Calculated properties

PBEsol+D3(BJ) run on CdHg2ZnS4 in R3m finished: mean atomic volume = 23.2 Å^3/atom
HSE06 run on Pb2AlNbO6 in P4/mmm finished: calculated minimum direct energy gap = 1.812 eV
PET-MAD-S 1.6 (machine-learned potential) run on Al7P2As3Sb2 in R3m finished: mean atomic volume = 24.0 Å^3/atom
MS2 run on Na2PH in I4mm finished: calculated minimum direct energy gap = 2.006 eV
r²SCAN run on In3Al2P3Sb2 in Imm2 finished: mean atomic volume = 26.7 Å^3/atom
LAK run on AgAuPbO2 in C2/c (remark: doubtful: it includes the strain energy of another functional's geometry) finished: ΔH_f = -0.80 eV atom⁻¹
r²SCAN run on BeCd2O3 in Imm2, on the lattice of BeMg2O3 (remark: doubtful) finished: ε_s = 8.0
PBEsol run on Ag3AsSe4 in P-43m, -1.6% biaxial strain in the (111) plane finished: calculated band gap E_g = 0.00 eV
rev-vdW-DF2 run on In2Ga4Te3SSe2 in Cm (remark: doubtful: it includes the strain energy of another functional's geometry) finished: mixing enthalpy with respect to Cm InGa2Te2Se and Cm InGa2S2Se = 14.54 meV/atom
HSE03 run on HfAgZn in P-6m2 finished: mean density of states in a window of roughly ±0.2 eV centred on E_F = 0.472 states/eV per atom, avg. Fermi velocity v_F = 5.324 10⁵ m/s
r²SCAN run on Cs2H2SSe in Pm finished: electron band mass = 0.41 m_0
HSE06 run on ZrCuGe in P4/nmm finished: calculated band gap E_g = 0.00 eV
r²SCAN run on AlInWO6 in P312, (10-10) in-plane biaxial strain of +2%, no out-of-plane cell relaxation (remark: without LO-TO splitting) finished: highest Γ-point phonon frequency = 806 1/cm
PBEsol run on NiAg4Sn in C2/m (remark: without LO-TO splitting) finished: highest Γ-point phonon frequency = 195 1/cm
r²SCAN run on YSc3In2N6 in P2/m finished: ΔH_f = -1.35 eV atom⁻¹
r²SCAN run on Na2AgSb in Cmcm finished: calculated minimum direct energy gap = 1.000 eV
HSE06 run on WPt5 in P4/mmm finished: mean density of states in a window of roughly ±0.4 eV centred on E_F = 0.851 states/eV per atom
PBEsol run on Heusler TiCo2Si (remark: without LO-TO splitting) finished: highest Γ-point phonon frequency = 327 1/cm
SevenNet-l3i5+D3(BJ) (machine-learned potential) run on H2As2ZrO6 in P-3m1, lattice parameters set to H2P2ZrO6 values (remark: without LO-TO splitting) finished: highest Γ-point phonon frequency = 2241 1/cm
SevenNet-l3i5 (machine-learned potential) run on TiIrCu in Cmcm, on the lattice of TiCoCu (remark: without LO-TO splitting) finished: highest Γ-point phonon frequency = 313 1/cm
r2SCAN+D3(BJ) run on BiSbSeTe2 in P2/m, +0.75% [010] uniaxial strain finished: elastic strain energy = 0.336 meV/atom, uniaxial stress (tension positive) = 0.451 GPa
r2SCAN+D3(BJ) run on N in P63/mmc finished: lowest zone-center optical phonon frequency (negative if imaginary) = -53.28 1/cm
r²SCAN run on ordered Sc0.5In0.5N in Pmn2_1 finished: calculated minimum direct energy gap = 1.933 eV
r²SCAN run on CdN6 in C2, -1.2% [100] uniaxial strain finished: longest N–X distance (X = first-shell neighbor) = 1.201 Å, mean lateral strain ε_lat = 0.222 %